Computed values

In4SbPBi2 in I-4 was studied in AM05, where its energy of mixing ΔE_mix (reference states: In2SbBi and In2PBi, both in space group I-42d) equals 6.700 meV atom⁻¹.